Simulation summary

DFT (PBEsol) run on AlN (P6_3mc), wurtzite structure, under a constant hydrostatic pressure of 4 GPa, in tension along [2-1-10], other stresses relaxed, stress and strain counted from the hydrostatic state finished: true stress at 1% elongation = 3.12 GPa, true stress at 2.5% elongation = 7.49 GPa, true stress at 5% elongation = 14.0 GPa, true stress at 7.5% elongation = 19.6 GPa, true stress at 10% elongation = 24.4 GPa, true stress at 12.5% elongation = 28.1 GPa
DFT (r2SCAN) run on Ru (P6_3/mmc), in tension along [10-10], other stresses relaxed finished: true stress at 15% elongation = 40.5 GPa, true stress at 17.5% elongation = 40.3 GPa, true stress at 20% elongation = 38.8 GPa
DFT (PBEsol) run on Si3N4 (P6_3/m), β-Si3N4-type structure, in uniaxial strain normal to (10-10), lateral lattice held finished: true stress at 18% elongation = 53.7 GPa, true stress at 20% elongation = 54.1 GPa
DFT (PBEsol) run on GaAs (F-43m), under a constant hydrostatic pressure of 8 GPa, in tension along [100], other stresses relaxed, stress and strain counted from the hydrostatic state finished: true stress at 15% elongation = 15.0 GPa, true stress at 17.5% elongation = 17.3 GPa, true stress at 20% elongation = 19.1 GPa, true stress at 22.5% elongation = 20.4 GPa, true stress at 25% elongation = 21.4 GPa
DFT (r2SCAN) run on InP (F-43m), in uniaxial strain normal to (111), lateral lattice held finished: true stress at 18% elongation = 11.7 GPa
DFT (r2SCAN) run on MgO (Fm-3m), in tension along [111], other stresses relaxed (remark: past the first instability in r2SCAN) finished: true stress at 17.5% elongation = 54.1 GPa, true stress at 20% elongation = 59.4 GPa, true stress at 22.5% elongation = 64.0 GPa, true stress at 25% elongation = 68.0 GPa, true stress at 27.5% elongation = 71.3 GPa, true stress at 30% elongation = 74.0 GPa
DFT (PBEsol) run on LiNbO3 (R3c), LiNbO3-type structure, in uniaxial strain normal to (0001), lateral lattice held finished: true stress at 1.2% elongation = 2.72 GPa, true stress at 3% elongation = 6.59 GPa, true stress at 6% elongation = 12.3 GPa, true stress at 9% elongation = 17.0 GPa
DFT (r2SCAN) run on SiC (P6_3mc), 4H polytype, in tension along [2-1-13], other stresses relaxed finished: true stress at 1% elongation = 5.13 GPa, true stress at 2.5% elongation = 12.4 GPa, true stress at 5% elongation = 23.4 GPa, true stress at 7.5% elongation = 32.8 GPa, true stress at 10% elongation = 40.4 GPa, true stress at 12.5% elongation = 46.2 GPa
RPBE run on La2O3 (P-3m1), A-type structure, in tension along [0001], other stresses relaxed finished: true stress at 12.5% elongation = 7.07 GPa, true stress at 15% elongation = 6.20 GPa
RPBE run on Mo (Im-3m), in uniaxial strain normal to (100), lateral lattice held (remark: past the first instability in r2SCAN) finished: true stress at 12% elongation = 34.9 GPa, true stress at 15% elongation = 38.6 GPa, true stress at 18% elongation = 40.5 GPa, true stress at 21% elongation = 41.2 GPa, true stress at 24% elongation = 41.4 GPa, true stress at 27% elongation = 41.3 GPa
DFT (PBEsol) run on CoSi2 (Fm-3m), fluorite-type structure, under a constant hydrostatic tension of 2 GPa, in tension along [100], other stresses relaxed, stress and strain counted from the hydrostatic state (remark: past the first instability in r2SCAN) finished: true stress at 60% elongation = 38.9 GPa, true stress at 62.5% elongation = 38.6 GPa, true stress at 65% elongation = 38.2 GPa
DFT (r2SCAN) run on Rh (Fm-3m), in tension along [210], other stresses relaxed finished: true stress at 1% elongation = 3.76 GPa, true stress at 2.5% elongation = 8.85 GPa, true stress at 5% elongation = 15.8 GPa, true stress at 7.5% elongation = 20.3 GPa, true stress at 8.8% elongation = 21.3 GPa, true stress at 10% elongation = 21.7 GPa